Simulation summary

Formula, Symmetry, System, Theory, Remark, Result
bcc Sn, -, -, OFR2, -, mean density of states in a window of roughly ±0.2 eV centred on E_F 0.577 states/eV per atom; Fermi-surface average of v_F 14.76 10⁵ m/s
Ta-Pt compound TaPt₃, Pm-3m, (110) in-plane biaxial strain of -1%, DFT (PBEsol), -, mean density of states in a window of roughly ±0.2 eV centred on E_F 1.214 states/eV per atom; Fermi-surface average of v_F 2.595 10⁵ m/s; elastic strain energy 3.245 meV per atom; half-trace of the in-plane stress tensor (compression negative) -3.181 GPa
lutetium indium oxide (Lu₆In₂O), Fm-3m, -, DFT (PBEsol), -, mean density of states in a window of roughly ±0.2 eV centred on E_F 0.847 states/eV per atom
Ta3PdAu2, P4/mmm, on the lattice of Ta3PdPt2, DFT (PBEsol), -, mean density of states in a window of roughly ±0.2 eV centred on E_F 0.627 states/eV per atom
Ni-Cu compound NiCu, Pm-3m, -, r2SCAN-L, -, mean density of states in a window of roughly ±0.2 eV centred on E_F 1.618 states/eV per atom; Fermi-surface average of v_F 1.822 10⁵ m/s; spin polarization around the Fermi energy -51.52 %; largest local spin magnetic moment μ_spin 0.195 μ_B
Bi₅SeS₄, Immm, -, OFR2, -, mean density of states in a window of roughly ±0.2 eV centred on E_F 0.554 states/eV per atom
TaPt2S4Te2, C2/m, "+4.5% biaxial strain in the (001) plane, other dimensions held", hybrid DFT (HSE06), "doubtful: the run may have ended in a false, metastable or unconverged electronic or spin state", mean density of states in a window of roughly ±0.2 eV centred on E_F 0.285 states/eV per atom
CoNi₃GeSi₃, R3, (0001) in-plane biaxial strain of +1.5%, hybrid DFT (HSE06), -, mean density of states in a window of roughly ±0.2 eV centred on E_F 0.187 states/eV per atom; elastic strain energy 4.938 meV per atom; half-trace of the in-plane stress tensor (compression negative) 4.668 GPa
1T-PdSe₂, -, -, vdW-DF2, -, mean density of states in a window of roughly ±0.2 eV centred on E_F 0.472 states/eV per atom; Fermi-surface average of v_F 4.262 10⁵ m/s; modulus of rigidity (Hill average) 16.59 GPa; E_Hill 44.49 GPa; second-order elastic constant C11 98.72 GPa; second-order elastic constant C12 38.11 GPa
Ca-Ru-Pd-Zn compound Ca₂RuPdZn, Imm2, -, DFT (r2SCAN), -, mean density of states in a window of roughly ±0.2 eV centred on E_F 0.532 states/eV per atom
Co-Ni-Cu compound CoNi₄Cu₃, P2/m, (001) in-plane biaxial strain of +1%, hybrid DFT (HSE06), -, mean density of states in a window of roughly ±0.2 eV centred on E_F 0.272 states/eV per atom; spin polarization around the Fermi energy -17.85 %; largest local spin magnetic moment μ_spin 2.230 μ_B
LuRu₂GeC, Cmcm, -, DFT (PBEsol), -, mean density of states in a window of roughly ±0.2 eV centred on E_F 0.500 states/eV per atom
cesium rubidium rhodium oxide (Cs₂RbRhO₆), Fm-3m, (001) in-plane biaxial strain of -1%, DFT (LDA), "doubtful: the average over energy may be far from the value at the Fermi level itself, and can even change the other way", mean density of states in a window of roughly ±0.2 eV centred on E_F 1.479 states/eV per atom
Mo-Rh-Al compound MoRh₃Al₂, P4/mmm, uniaxial strain ε = +1.5% along [001], DFT (r2SCAN), "doubtful: the average over energy may be far from the value at the Fermi level itself, and can even change the other way", mean density of states in a window of roughly ±0.2 eV centred on E_F 0.383 states/eV per atom
CaNi2AlSi, I-4m2, on the lattice of CaNi2AlGa, LAK, -, mean density of states in a window of roughly ±0.2 eV centred on E_F 0.557 states/eV per atom
CrAl3, I4/mmm, +1% uniaxial strain along [001], DFT (LDA), not the ground state, mean density of states in a window of roughly ±0.2 eV centred on E_F 0.598 states/eV per atom; spin polarization around the Fermi energy 28.46 %; largest local spin magnetic moment μ_spin 1.755 μ_B; magnetocrystalline anisotropy energy (positive for an easy axis) 0.013 meV per atom; magnetocrystalline anisotropy energy per unit volume (positive values favor an easy axis) 0.152 MJ/m³; orbital part of the moment on the most strongly magnetic element 0.003 μ_B
Ba-Pt-Cd-Ga compound BaPtCdGa₂, I-4m2, -, r2SCAN-L, -, mean density of states in a window of roughly ±0.2 eV centred on E_F 0.640 states/eV per atom
Ti2MoN3, Immm, at 3 GPa, LAK, -, mean density of states in a window of roughly ±0.2 eV centred on E_F 0.402 states/eV per atom
calcium palladium phosphide (CaPdP), P6₃/mmc, -, SCAN, -, mean density of states in a window of roughly ±0.2 eV centred on E_F 0.568 states/eV per atom
tantalum palladium sulfide (Ta₂PdS₆), C2/m, (001) in-plane biaxial strain of -0.75%, r2SCAN+D3(BJ), -, mean density of states in a window of roughly ±0.2 eV centred on E_F 0.102 states/eV per atom; elastic strain energy 0.944 meV per atom; half-trace of the in-plane stress tensor (compression negative) -0.987 GPa
Ru-Ir compound RuIr, Pmma, -, BEEF-vdW, -, mean density of states in a window of roughly ±0.2 eV centred on E_F 1.002 states/eV per atom; Fermi-surface average of v_F 4.660 10⁵ m/s
AlSbSe₄, P2/m, -, DFT (LDA), -, mean density of states in a window of roughly ±0.2 eV centred on E_F 0.454 states/eV per atom
Ti-Mo-Ru-Co compound Ti₃MoRu₃Co, P4mm, -, DFT (LDA), -, mean density of states in a window of roughly ±0.2 eV centred on E_F 0.772 states/eV per atom; spin polarization around the Fermi energy -5.70 %; largest local spin magnetic moment μ_spin 1.138 μ_B
Ti₂S₃Te, P3m1, -, optB88-vdW, -, mean density of states in a window of roughly ±0.2 eV centred on E_F 0.384 states/eV per atom